Computed values

compound & symmetry & theory & volume per atom [Å^3/atom] \\
\hline
Ag$_{2}$Al$_{3}$ & P$\bar{3}$m1 & DFT (PBE) & 18.2 \\
ordered Ba$_{0.5}$Sr$_{0.5}$Hf$_{0.5}$Ti$_{0.5}$O$_{3}$ & Pmmm & DFT (PBE) & 13.7 \\